Zr5Al4 [No. 193], r2SCAN structure by r²SCAN + Boltzmann transport with a constant mean free path (remark: this method missed its lab check; so anisotropic that a polycrystal's value can lie far from the mean) -> apparent charge-carrier density from the modulus of the mean Hall constant at 295 K 1.77 ×10²² cm⁻³, μ_Hall/ℓ (T = 295 K, MFP ℓ in nm) 1.80 cm²/(V s)
YTe2 [P4/nmm], r2SCAN structure by HSE06 + Boltzmann transport with a constant mean free path (remark: the same calculation in r2SCAN missed its lab check; without dispersion, so weakly bound layers or chains may lie too far apart; may not be converged; so anisotropic that a polycrystal's value can lie far from the mean; numerically unsure, as it hardly conducts in one direction) -> apparent charge-carrier density from the modulus of the mean Hall constant at 295 K 2.11 ×10²² cm⁻³
NiAs-type NiBi [P63/mmc], r2SCAN structure by r²SCAN + Boltzmann transport with a constant mean free path (remark: this method missed its lab check) -> apparent charge-carrier density from the modulus of the mean Hall constant at 295 K 7.41 ×10²² cm⁻³, μ_Hall/ℓ (T = 295 K, MFP ℓ in nm) 0.931 cm²/(V s)
YIrGe2 [Immm], r2SCAN structure, axes a < b < c by r²SCAN + Boltzmann transport with a constant mean free path (remark: this method missed its lab check; so anisotropic that a polycrystal's value can lie far from the mean) -> apparent charge-carrier density from the modulus of the mean Hall constant at 295 K 1.30 ×10²² cm⁻³, μ_Hall/ℓ (T = 295 K, MFP ℓ in nm) 1.85 cm²/(V s)
MgCuSn [No. 216], r2SCAN structure by PBEsol + Boltzmann transport with a constant mean free path (remark: the same calculation in r2SCAN missed its lab check) -> apparent charge-carrier density from the modulus of the mean Hall constant at 295 K 3.32 ×10²² cm⁻³, μ_Hall/ℓ (T = 295 K, MFP ℓ in nm) 1.76 cm²/(V s)
LaNi [No. 63], r2SCAN structure, axes a < c < b by LAK + Boltzmann transport with a constant mean free path (remark: the same calculation in r2SCAN missed its lab check; so anisotropic that a polycrystal's value can lie far from the mean) -> apparent charge-carrier density from the modulus of the mean Hall constant at 295 K 6.66 ×10²² cm⁻³, μ_Hall/ℓ (T = 295 K, MFP ℓ in nm) 0.788 cm²/(V s)
Ta3Ge [I-4], r2SCAN structure by PBEsol + Boltzmann transport with a constant mean free path (remark: the same calculation in r2SCAN missed its lab check) -> apparent charge-carrier density from the modulus of the mean Hall constant at 295 K 0.610 ×10²² cm⁻³, μ_Hall/ℓ (T = 295 K, MFP ℓ in nm) 2.97 cm²/(V s)
PtPb2 [No. 140], r2SCAN structure by r²SCAN + SOC + Boltzmann transport with a constant mean free path (remark: the same calculation in r2SCAN missed its lab check; the mean Hall coefficient's sign depends on the scattering that is assumed) -> apparent charge-carrier density from the modulus of the mean Hall constant at 295 K 3.88 ×10²² cm⁻³, μ_Hall/ℓ (T = 295 K, MFP ℓ in nm) 1.04 cm²/(V s)
beta-MgPd3 [Pm-3m], r2SCAN structure by PBEsol + Boltzmann transport with a constant mean free path (remark: the same calculation in r2SCAN missed its lab check) -> apparent charge-carrier density from the modulus of the mean Hall constant at 295 K 37.4 ×10²² cm⁻³, μ_Hall/ℓ (T = 295 K, MFP ℓ in nm) 0.216 cm²/(V s)
trigonal BaSi2, r2SCAN structure by HSE06 + Boltzmann transport with a constant mean free path (remark: the same calculation in r2SCAN missed its lab check) -> apparent charge-carrier density from the modulus of the mean Hall constant at 295 K 2.40 ×10²² cm⁻³, μ_Hall/ℓ (T = 295 K, MFP ℓ in nm) 0.812 cm²/(V s)
TaRuB [No. 51], r2SCAN structure, axes b < c < a by r²SCAN + SOC + Boltzmann transport with a constant mean free path (remark: the same calculation in r2SCAN missed its lab check; so anisotropic that a polycrystal's value can lie far from the mean) -> apparent charge-carrier density from the modulus of the mean Hall constant at 295 K 1.54 ×10²² cm⁻³, μ_Hall/ℓ (T = 295 K, MFP ℓ in nm) 2.90 cm²/(V s)
fluorite-type LuH2 [Fm-3m], r2SCAN structure by r²SCAN + Boltzmann transport with a constant mean free path (remark: this method missed its lab check) -> apparent charge-carrier density from the modulus of the mean Hall constant at 295 K 45.5 ×10²² cm⁻³, μ_Hall/ℓ (T = 295 K, MFP ℓ in nm) 0.0987 cm²/(V s)